When an isolated Pt adatom on monolayer MoS<sub>2</sub> under 1.5% biaxial tensile strain is calculated with transition-state theory on r2SCAN+rVV10 (remark: this method missed its lab check on barriers), the hopping rate per path in the easiest direction at 25 °C is 9.1 s⁻¹, the hopping rate per path in the easiest direction at 100 °C is 1900 s⁻¹, the hopping rate per path in the easiest direction at 250 °C is 810000 s⁻¹ and the hopping rate per path in the easiest direction at 400 °C is 2.3e+07 s⁻¹.